First-principles data

crystal & space group & case & theory & formation energy [eV] \\
\hline
TaTiMo$_{2}$Al$_{12}$ & I4/mmm & neutral vacant molybdenum site, 32-atom supercell, referenced to the pure elements & GGA-PBEsol & 1.51 \\